DFT results

triclinic SrSbS2F (P-1), S vacancy, 2i, frac. coords. 0.22 0.96 0.19, growth conditions minimizing the defect's E_form by r2SCAN+rVV10 with HSE06 band edges (remark: further charges may be stable) -> formation energy with Fermi level in mid gap 0.80 eV
hexagonal LaMg2ZnP3(10-10) (P63/mmc), outermost layer Mg2P (out of Mg2ZnP3), subsurface ZnP2 (out of Mg2ZnP3) and 2 La, from the bulk band edges by r2SCAN meta-GGA -> electron affinity 3.75 eV
monoclinic Sr3CuPtO6 (C2/c) by r2SCAN meta-GGA -> net magnetic moment 0.00 μB per atom
monoclinic Pb2Ti3O8 (C2/m), Tl substituting for Pb by r2SCAN+rVV10 with HSE06 band edges -> transition level above valence band (+1/-1) 0.81 eV, transition level below conduction band (+1/-1) 2.01 eV
tetragonal Mn2RuSn(101) (I-4m2), outermost layer Mn, subsurface Ru and, on the other side, outermost layer Mn, subsurface Sn by r2SCAN meta-GGA -> mean surface energy 1.63 J/m², mean tensile surface stress averaged over directions -0.4 N/m
Sn2(BF4)F3 (Pnma), (101) surface, ending in 2 F over B by r2SCAN+rVV10 -> filled surface states above valence top 0.13 eV, empty surface states below conduction bottom 0.11 eV, tensile surface stress averaged over directions 0.2 N/m
orthorhombic Sr2Al6O11(001) (Pnnm), outermost layer AlO2 (out of AlO4), subsurface Sr4Al2O6, from the bulk band edges by HSE06 hybrid DFT -> electron affinity 0.75 eV
monoclinic Cs3Tb2DyS6 (C2/m) by r2SCAN+rVV10 with HSE06 band edges -> p type limit above valence band -0.23 eV, n type limit below conduction band -1.02 eV
monoclinic Sc2GeTe4 (C2/m), Te on the Ge site by r2SCAN+rVV10 with HSE06 band edges (remark: further charges may be stable) -> transition level above valence band (+2/0) 0.36 eV, transition level below conduction band (+2/0) 0.44 eV, transition level above valence band (0/-2) 0.55 eV, transition level below conduction band (0/-2) 0.25 eV
V4C3 (Cmmm), (110) surface, ending in C over 2 V and, on the other side, ending in 2 V over 2 C by r2SCAN meta-GGA -> mean surface energy 3.37 J/m², mean tensile surface stress averaged over directions 0.1 N/m
orthorhombic LiVO2(TeO3) (P212121), vanadium vacancy by HSE06 hybrid DFT -> transition level above valence band (0/-1) 1.64 eV, transition level below conduction band (0/-1) 2.38 eV, transition level above valence band (-1/-3) 2.29 eV, transition level below conduction band (-1/-3) 1.73 eV, transition level above valence band (-3/-5) 3.13 eV, transition level below conduction band (-3/-5) 0.89 eV
L-LiTa3O8(10-1), outermost layer O, subsurface 2 O and O, from the bulk band edges by HSE06 hybrid DFT -> ionization potential 10.01 eV
LSO (Lu2SiO5), Cl substituting for O, crystallographic site 8f, atomic coordinates (0.02, 0.1, 0.9) by r2SCAN with HSE06 band edges -> unpaired electrons (charge +1) 0.00, unpaired electrons (charge 0) 1, unpaired electrons (charge -1) 0.00
monoclinic Gd2ZnO4(311) (C2/m), outermost layer a half-occupied layer of Gd2ZnO, subsurface a half-occupied layer of O, a half-occupied layer of O, a half-occupied layer of Gd2ZnO and Gd2ZnO, from the bulk band edges by r2SCAN meta-GGA -> electron affinity 1.80 eV
monoclinic NiV4S8(20-1) (C2/m), outermost layer a half-occupied layer of Ni, subsurface S, 2 S, S and V, from the bulk band edges by r2SCAN meta-GGA -> ionization potential 5.44 eV
orthorhombic YMg4Cu(010) (Cmmm), outermost layer 2 Mg, subsurface 3 Mg by r2SCAN meta-GGA -> outer atoms move out from slab middle (Mg) -0.07 Å
monoclinic TbCuS2(001) (P21/c), outermost layer a half-occupied layer of S, subsurface Cu, from the bulk band edges by HSE06 hybrid DFT (remark: 4f levels left out) -> ionization potential 5.94 eV
tetragonal Ba2Sb(101) (I4/mmm), outermost layer a half-occupied layer of Ba, subsurface Ba and Sb by r2SCAN+rVV10 -> work function 2.37 eV
Si2N2O (Cmc21), vacancy of O next to interstitial H by PBE0 -> binding energy (positive if they attract) (v_O(0) + H_i(-1) → v_O–H_i(-1)) 0.96 eV, binding energy (positive if they attract) (v_O(-1) + H_i(-1) → v_O–H_i(-2)) 0.24 eV
rhombohedral La2MgNiO6 (R-3), Mg on the La site by HSE06 hybrid DFT -> transition level above valence band (+1/-1) 0.73 eV, transition level below conduction band (+1/-1) 1.95 eV
orthorhombic MgSeO4 (Cmcm), O vacancy, crystallographic site 8f, atomic coordinates (0, 0.24, 0.04) by r2SCAN with HSE06 band edges (remark: further charges may be stable) -> zero phonon line (electron capture at charge +1) 4.41 eV, relaxation energy (electron capture at charge +1) 1.16 eV, mean phonon energy (electron capture at charge +1) 71 meV, lower bound on the Huang Rhys factor (electron capture at charge +1) 16.3, classical barrier to nonradiative capture (electron capture at charge +1) 2.27 eV, emission peak if radiative (electron capture at charge +1) 3.25 eV
rhombohedral Zn3InGaO6 (R3m), Mg substituting for Ga by r2SCAN with HSE06 band edges (remark: further charges may be stable) -> emission width at 300 K (electron capture at charge 0) 0.60 eV
tetragonal Nb4FeP(110) (P4/mcc), outermost layer a half-occupied layer of Nb, subsurface Nb by r2SCAN meta-GGA -> moment within spheres of topmost atoms (Fe) 0.51 μB
BaSi4O9 (P321), interstitial Ba by HSE06 hybrid DFT (remark: further charges may be stable) -> transition level above valence band (+2/+1) 4.73 eV, transition level below conduction band (+2/+1) 1.72 eV, transition level above valence band (+1/0) 6.12 eV, transition level below conduction band (+1/0) 0.33 eV
HgP2 (C2/m) by r2SCAN+rVV10 -> exfoliation energy 39.5 meV/Å², exfoliation energy 239 meV/atom, layer ionisation energy 4.89 eV
monoclinic CsGaSe3 (P21/c), N substituting for Se, on the 4e position, fractional coordinates 0.05, 0.68, 0.86 by r2SCAN+rVV10 with HSE06 band edges -> transition level above valence band (0/-1) 1.61 eV, transition level below conduction band (0/-1) 1.12 eV
Al4(P2S6)3 (C2), Se on S's site, site 4c at 0.08 0.18 0.23, in the growth that favours it most by r2SCAN+rVV10 with HSE06 band edges (remark: further charges may be stable) -> formation energy with Fermi level in mid gap 0.02 eV
rhombohedral ZnAlAsSe (R3m), Ni substituting for Zn by r2SCAN with HSE06 band edges -> emission width at 300 K (hole capture at charge -1) 0.24 eV
ZrGeO4 (I41/a), interstitial Ge, in the growth that favours it most by r2SCAN with HSE06 band edges (remark: further charges may be stable) -> formation energy with Fermi level at valence band top (charge +4) -7.84 eV, formation energy with Fermi level at valence band top (charge +3) -3.48 eV, formation energy with Fermi level at valence band top (charge +2) -0.47 eV, formation energy with Fermi level at valence band top (charge +1) 4.16 eV, formation energy with Fermi level at valence band top (charge 0) 7.48 eV
orthorhombic SrCa3Sn2(010) (Pmc21), outermost layer Ca, subsurface Sn, from the bulk band edges by r2SCAN meta-GGA -> ionization potential 2.90 eV
monoclinic Cd2Sn2AsP3 (C2), interstitial H atom by r2SCAN+rVV10 with HSE06 band edges -> transition level above valence band (+1/0) 0.96 eV, transition level below conduction band (+1/0) 0.01 eV
corundum Al2O3, H_i diffusion, q=+1 by CCSD(T) embedded in RPA+ (remark: this method missed its lab check) -> migration barrier (in all three dimensions) 0.90 eV